First-principles data

r2SCAN run on NiAl in Pm-3m, lanthanum diffusion by exchange with a vacancy, substitutional on the Al site, paired with V_Al (remark: not checked against measurements; the host rearranges differently round the pair and the lone vacancy) finished: solute-vacancy binding energy (positive if they attract) = 1.93 eV
HSE06 ΔSCF on r2SCAN+rVV10 geometries run on hydroxylated α-Al2O3(0001) (15.3 bridging OH/nm²), Br atom (in AlBr; bonded to Al) of the adsorbed product of the step O-H* + O-AlBr2* → (O)2AlBr* + HBr (earlier: AlBr3 monomer binds at O-H and loses Br as HBr), areal coverage of 0.73 per square nanometer (remark: not checked against measurements; the product may have lower forms) finished: core-level Br 3d5/2 binding-energy shift (relative to Br bonded to Al in gaseous AlBr3) = -3.21 eV
r2SCAN on r2SCAN+rVV10 geometries run on hydroxylated wurtzite ZnO(0001), with 5.6 bridging OH per nm², surface O atom (bonded to H and Zn; accepting an H bond from O; 0.6 Å above the adsorbate-free surface's top heavy atom) beside the adsorbed product of the step O-H* + ZrCp(NMe2)3 → O-Zr(C5H5)(NMe2)2* + HNMe2, coverage 0.92 per nm² (remark: the slab has an unscreened polarization field; the product may have lower forms) finished: Bader charge of O (ground state) = -1.29 e, Bader charge of O (with the core hole, counting its charge) = -0.81 e
r2SCAN run on interstitially incorporated La in amorphous Cu50Zr50, relaxed from the largest voids, site-averaged (remark: a learned potential made the glass) finished: Bader charge of La (at rest) = 0.78 e, Bader volume of La (at rest) = 22.3 Å³, magnetic moment of La (at rest) = 0 μB, distance from La to its nearest atom (at rest) = 2.77 Å
HSE06 run on oxygen vacancy close to the interface between SiO2 and the polar faces of 4H-SiC (model 3), 4H-SiC(000-1)/a-SiO2, C face, interface 2, 5.2 Å into a-SiO2, site coordinated by 2 Si (remark: one site in one model) finished: net spin moment (charge state 0) = 0.00 μB, shortest distance across the vacancy, Si-Si (charge state 0) = 2.55 Å
r2SCAN run on rhombohedral LaAlO3 in R-3c, Ca on La's site next to Mg on Al's site, in its lowest form at each charge (remark: rough, as the host's stress is far from linear; the pair may not be bound; one charge would lose its carrier to a band; not checked against measurements) finished: pressure coefficient of the transition level's height above the valence band (0/-2) = -6 meV/GPa, pressure coefficient of the transition level's depth below the conduction band (0/-2) = 0 meV/GPa
CCSD(T) with measured sublimation enthalpies and rev-vdW-DF2's formation energy of the solid run on the reaction 3 Cu(P(CH3)3)Cp(g) + 4 Al(C2H5)3(g) → Cu3Al(s) + 3 AlCp(g) + 3 P(CH3)3(g) + 12 C2H4(g) + 6 H2(g) finished: reaction enthalpy at 298 K = 11.31 eV
HSE06 on r2SCAN+rVV10 geometries run on zinc-blende-type ZnO alloyed with Li and Sc at cation fractions of 8.33% and 8.33%, respectively, 0 GPa, Zn40Li4Sc4O48 quasirandom supercell, single configuration (remark: not checked against measurements) finished: highest filled level relative to the wurtzite phase's (aligned at the anions) = -0.08 eV, lowest empty level relative to the wurtzite phase's (aligned at the anions) = -0.14 eV
DD-PBE0 on HSE06 geometries run on cubic Y2O3 in Ia-3, nitrogen-for-oxygen substitution next to a nitrogen-for-oxygen substitution, charge +2, spin 1, about C2 symmetry, nucleus: N with 1 N at 1.27 Å and 3 Y at 2.36 to 2.58 Å, part of the defect and with the most spin, mean of 2 alike finished: isotropic ¹⁴N hyperfine coupling a = 10.8 MHz, axial ¹⁴N hyperfine coupling b (A∥ = a + 2b) = -11.1 MHz, quadrupole coupling eQVzz/h of ¹⁴N = 0.78 MHz, net spin on the atom (in its Voronoi cell) = 0.862 electrons
HSE06 (relaxed in HSE06) + transition-state theory with r2SCAN prefactors run on interstitial H in amorphous Ga2O3, mean over samples (remark: a learned potential made the glass; the activation energy is too high, to judge by measurements) finished: log10 of the defect's diffusivity in cm²/s (charge +1, at 100 °C) = -18.2, log10 of the defect's diffusivity in cm²/s (charge +1, at 200 °C) = -14.7, log10 of the defect's diffusivity in cm²/s (charge +1, at 300 °C) = -12.4, log10 of the defect's diffusivity in cm²/s (charge +1, at 400 °C) = -10.8
r2SCAN run on InAlP2 in P-4m2, palladium-for-aluminum substitution finished: Bader charge of the Pd atom (defect charge -2) = -0.09 e
PBEsol ΔSCF on r2SCAN+rVV10 geometries run on clean GaAs(110) surface, surface Ga atom (bonded to 2 As, and to O of the adsorbate; 0.5 Å below the adsorbate-free surface's top heavy atom) beside reacted H2O2 (split into H2O (on Ga) and O (on As and Ga)), areal coverage of 0.74 per square nanometer (remark: its lab check passed, but had no case like this; other products may be lower) finished: core-level Ga 2p3/2 binding-energy shift (relative to the substrate's own line) = 0.44 eV
r2SCAN molecular dynamics run on bare Ta(100), recoil ejection of Ta from the surface, kick along the outward normal to the Ta atom, which has 9 Ta-Ta bonds to the surface and is outermost, 0.87 nm² cell at 0 K, one trajectory after a recoil of 9.841 eV finished: kinetic energy of the Ta along the normal (at 16.53 fs) = 8.81 eV, kinetic energy of the Ta along the normal (at 35.06 fs) = 6.83 eV, kinetic energy of the Ta along the normal (at 52.64 fs) = 5.22 eV, kinetic energy of the Ta along the normal (at 77.42 fs) = 3.55 eV, kinetic energy of the Ta along the normal (at 107.81 fs) = 2.30 eV, kinetic energy of the Ta along the normal (at 143.53 fs) = 1.49 eV
transition-state theory with Eckart tunneling on PW6B95-D3(BJ)//ωB97X-D3(BJ) run on gas-phase silylation Ti(CH3)2Cp2 + SiH4 → Ti(SiH3)(CH3)2Cp + CpH (remark: not checked against measurements; part of the path wasn't followed, so the barrier may be higher) finished: log10 of the rate constant in cm³ molecule⁻¹ s⁻¹ (100 °C, high-pressure limit) = -42.3, log10 of the rate constant in cm³ molecule⁻¹ s⁻¹ (200 °C, high-pressure limit) = -36.5, log10 of the rate constant in cm³ molecule⁻¹ s⁻¹ (300 °C, high-pressure limit) = -32.7, log10 of the rate constant in cm³ molecule⁻¹ s⁻¹ (400 °C, high-pressure limit) = -30.0
HSE06 on r2SCAN geometries run on amorphous mixed oxide of indium, gallium and zinc in the atomic proportions 10:1:1, O atom (bonded to 3 In; 2.70 Å from the defect) at an O vacancy (charge +2; the missing O was bonded to 4 In; nearest metals In at 2.3 Å, In at 2.5 Å, In at 2.5 Å, In at 3.1 Å and In at 3.6 Å) (remark: such values missed their lab check; a learned potential made the glass) finished: quadrupole coupling C_Q of ¹⁷O = 5.33 MHz
transition-state theory on HSE06-D3(BJ)//r2SCAN+rVV10 run on amorphous Si3N4 with 4.3 F and 4.3 NH per nm², etch step (*N)2SiF2 + H(g) → (*N)SiF2• + *NH (H• breaking the Si-N back bond, from the N side; once the site has reacted with 1 HF), at a site with one Si that starts bonded to F at 1.58, F at 1.58, N at 1.72 and N at 1.74 Å, whose 1.74 Å bond breaks, 1.16 nm² cell (remark: this method missed its lab check on barriers; a lower path may exist; its edge-sharing tetrahedra may be unusually reactive; one patch of a glass that a learned potential made; one site of one small amorphous model; semilocal DFT tends to lower or remove radicals' barriers; the surface is metastable, as it has a lower form) finished: log10 of the rate of crossing the barrier in s⁻¹ (from the gas at 1 Torr, per free site, 25 °C) = -18.5, log10 of the rate of crossing the barrier in s⁻¹ (from the gas at 1 Torr, per free site, 250 °C) = -8.4, log10 of the rate of crossing the barrier in s⁻¹ (from the gas at 1 Torr, per free site, 600 °C) = -3.0
binary-encounter-Bethe (BEB) theory on G0W0 levels//ωB97X-D3(BJ) run on gaseous InCl(OMe), name: chloro(methoxo)indium (remark: not checked against measurements) finished: electron energy at the peak of the ionization cross section = 76 eV
HSE06 run on diamond cubic Si in Fd-3m, interstitial fluorine next to a zinc substitutional, net spin moment: 2 μB for charge +1, 1 μB for charge 0 (remark: the spin is unsure; such values missed their lab check) finished: effective phonon energy (charge +1, along the +1/0 configuration coordinate) = 13 meV, relaxation energy (charge 0, from the geometry of charge +1) = 0.19 eV, Huang Rhys factor (charge 0, from the geometry of charge +1) = 12, effective phonon energy (charge 0, along the +1/0 configuration coordinate) = 15 meV, emission width at 0 K (electron capture at charge +1) = 0.11 eV
r2SCAN run on Pb at the coincidence interface of Cu(111) with β-Si3N4(0001), substituting on the most compressed Cu site, one solute atom per 0.50 nm², matched at 9:1 surface cells, rotated by 0°, Si3N4 strained by -0.3% and -0.3% (remark: not checked against measurements; an idealized interface, with no sites tried inside the Si3N4) finished: segregation energy from a substitutional site in bulk Cu (negative if bound) = 0.09 eV
r2SCAN on HSE06 geometries run on HfO2 in Pca21, La on Hf's site next to interstitial H, charge +1, spin 1/2, about C1 symmetry, nucleus: O with 3 Hf at 2.03 to 2.15 Å, 4.54 Å from the atom with the most spin (remark: a lower, rearranged state exists; the electron may be partly the host's own) finished: quadrupole coupling eQVzz/h of ¹⁷O = 1.27 MHz, net spin on the atom (in its Voronoi cell) = 0.031 electrons
r2SCAN+rVV10 run on H/GaN(10-10) with 12.2 H atoms nm⁻² adsorbed on the originally clean surface, simulation cell with a 0.99 nm² cross-section parallel to the surface (remark: from a provisional projection) finished: mean ICOHP of the intact back bonds to N before the modification (surface Ga bonded to 1 H of the added atoms) = -6.69 eV, mean ICOHP of the intact back bonds to N after the modification (surface Ga bonded to 1 H of the added atoms) = -5.24 eV
B3LYP-D4/C-PCM with no outer waters run on [Y(C3H2O4)2(H2O)5]- in aqueous media, square antiprismatic, singlet, ligand bound by 3 carboxyl O; ligand, in any protonation state: malonate finished: highest harmonic wavenumber = 3834 cm-1
PBEsol ΔSCF on r2SCAN+rVV10 geometries run on pristine tungsten (110) substrate, C atom (bonded to H and 2 C, and to 2 W of the surface) of intact adsorbed tricarbonyl(1,3-cyclohexadiene)ruthenium, areal coverage of 0.88 per square nanometer (remark: its lab check passed, but had no case like this; partly dissociated, with a bond stretched by over 18%) finished: core-level C 1s binding energy (from the Fermi level, calibrated to one measured line) = 284.59 eV
r2SCAN run on amorphous InZnO_x (In/Zn = 1/2), Zn atom (bonded to 4 O at 1.88 to 2.28 Å), non-defective cell, melt-quench realization 6 (remark: such values missed their lab check; a learned potential made the glass) finished: quadrupole coupling C_Q of ⁶⁷Zn = 33.1 MHz, field-gradient asymmetry η = 0.54
r2SCAN on HSE06 geometries run on zinc-blende SiGe in F-43m, B on Ge's site next to interstitial F, an ordered alloy, charge -1, spin 1/2, about Cs symmetry, nucleus: Si with 4 Ge at 2.35 to 2.40 Å, 2.35 Å from the atom with the most spin (remark: this charge is never the stable one; probably depends on the cell's size; the isotropic part lacks core polarization) finished: isotropic ²⁹Si hyperfine coupling a = -56.8 MHz, axial ²⁹Si hyperfine coupling b (A∥ = a + 2b) = -1.42 MHz
rev-vdW-DF2 run on SiH3CH3 on EtCp-precovered (1.9 nm⁻²) Co/Si-terminated CoSi(100), 1.56 nm² of surface per periodic cell (remark: it may split as it lands) finished: net Bader charge on the adsorbate = -0.07 e, work function change on adsorption = 0.07 eV, highest harmonic wavenumber of the adsorbate = 3012 cm-1
PBEsol run on Co in P63/mmc, tensile loading in the [10-11] direction, uniaxial stress state (remark: not checked against measurements) finished: engineering tensile strain at the peak stress = 7.5 %
ωB97M-V/SMD//B3LYP-D4 run on intermediate in the aqueous cleavage of the Si-O bond of Si((CH2)3NH2)(OH)2-OSiH3 (a cluster model of a low-k film or a silane's monolayer) by water (helped by H3PO4), 3 further explicit waters, etchant at 1 mol/L, associative path; at this point: adduct finished: Si-O Wiberg bond order (bond to the leaving group) = 0.55, intrinsic atomic orbital charge on the central Si = 1.78 e, intrinsic atomic orbital charge on the leaving O = -1.04 e
ωB97M-V/SMD//B3LYP-D4 run on aqueous-phase Si–N bond scission by F⁻/NH4⁺ in the SiN_x model cluster Si(NH2)F2-N(SiH3)2, microsolvated by 3 additional H2O, c(preassociated etchant) = 1 mol/L, associative path (remark: this method missed its lab check) finished: electronic energy of the reactant complex relative to the separated reactants = -34.5 kJ/mol, electronic energy of the first intermediate relative to the separated reactants (adduct) = -86.2 kJ/mol, electronic energy of the second transition state relative to the separated reactants (H transfer) = -56.7 kJ/mol, electronic energy of the second intermediate relative to the separated reactants (adduct) = -76.0 kJ/mol, electronic energy of the third transition state relative to the separated reactants (Si-O forms and H transfer) = -59.1 kJ/mol, electronic energy of the third intermediate relative to the separated reactants (adduct) = -128.5 kJ/mol
PW6B95-D3(BJ)//ωB97X-D3(BJ) run on reactant complex of the gas-phase ligand exchange VOCl3 + Al(N(CH3)2)3 → VO(N(CH3)2)Cl2 + Al(N(CH3)2)2Cl, spin multiplicity 1 (remark: not checked against measurements) finished: enthalpy at 298 K relative to the separated reactants = -75.2 kJ/mol
ωB97M-V//ωB97X-D3(BJ) run on the gas-phase dissociative electron attachment e⁻ + Sb(SiMe3)Cl2 → SbCl2⁻ + SiMe3 (remark: not checked against measurements; a ground state's spin is unsure) finished: thermochemical threshold energy at 0 K = 0.72 eV
PBE0-D3(BJ) on r2SCAN+rVV10 geometries run on amorphous SiOCN containing 11 atomic percent hydrogen (modeled as Si40O40N18C10H14), reaction Si-N + CH3OH → Si-OCH3 + H-N of one molecule with one Si-N bond, for a single 1.72 Å bond selected for its low transition-state energy, attacked Si coordinated by 1 O and 3 N, leaving N by 1 H and 2 Si at 116° and 116° to that bond (remark: the glass is a bond-switching model; the attacked bond doesn't fully break) finished: computed gap of the cell at Γ (at the transition state) = 6.07 eV, computed gap of the cell at Γ (in the product) = 6.03 eV